Computed values

According to r2SCAN+rVV10, monoclinic C9H5Cl2NO (No. 13) has an electron mass (along b) of 4.0 m_e, an electron mass (at 18° from c) of 7.4 m_e and an electron mass (at 18° from the normal to the bc plane) of 16 m_e.
At the r2SCAN+rVV10 level, VPS4 (C2/m) shows an electron mass (along a) of 4.1 m_e, an electron mass (along b) of 7.0 m_e and an electron mass (along c) of 39 m_e.
According to r2SCAN+rVV10, rhombohedral Pb2CaBr6 (No. 166) has an electron mass (in the ab plane) of 0.33 m_e and an electron mass (along c) of 8.8 m_e.
At the r2SCAN+rVV10 level, monoclinic Cd2CaRb2Te4 (No. 12) shows an electron mass (along b) of 0.20 m_e, an electron mass (at 21° from [101]) of 0.39 m_e and an electron mass (at 17° from [10−1]) of 1.3 m_e.
According to r²SCAN, monoclinic RbRhS2O8 (No. 12) has an electron mass (along b) of 0.74 m_e and an electron mass (at 8° from a) of 12 m_e.
According to r²SCAN, Cm3NbO7 (Cmcm) has an electron mass (along c) of 0.94 m_e, an electron mass (along b) of 2.6 m_e and an electron mass (along a) of 4.8 m_e.
At the r2SCAN+rVV10 level, triclinic C7H7BBr2O4 (No. 2) shows an electron mass (at 8° from [10−1]) of 1.1 m_e, an electron mass (at 21° from a) of 11 m_e and an electron mass (at 5° from the normal to the ac plane) of 25 m_e.
According to r2SCAN+rVV10, rhombohedral BiCsSe2 (No. 160) has an electron mass (in the ab plane) of 0.15 m_e and an electron mass (along c) of 0.89 m_e.